First-principles data

| Formula | Case | Theory | Remark | Result |
|---|---|---|---|---|
| amorphous SiO2 with 4.1 OH per nm² | etch step (*O)2SiF2 + H(g) → (*O)SiF2• + *OH (H• breaking the Si-O back bond, from the O side; once the site has reacted with 1 HF), at a site with one Si that starts bonded to F at 1.57, F at 1.58, O at 1.60 and O at 1.61 Å, whose 1.61 Å bond breaks, 1.45 nm² cell | HSE06-D3(BJ)//r2SCAN+rVV10 with a ωB97M-V cluster correction | not checked against measurements; one patch of a glass that a learned potential made; one site of one small amorphous model; the surface is metastable, as it has a lower form | adsorption energy of the pre-reaction complex (negative if exothermic) 0.02 eV; energy of reaction (infinitely separated reactants to product) 0.55 eV |
| otherwise Cl-terminated Si(001)-(2×1) | reaction GeH3CH3(g) → GeH2CH3* + H* (dissociative adsorption) at the two atoms of one dimer (bare Si and bare Si), cell cross-section 2.36 nm² parallel to the surface | r2SCAN+rVV10 | not checked against measurements | precursor-state adsorption energy before reaction (negative = bound) -0.83 eV; E_rxn (product vs. separated reactants) -2.66 eV |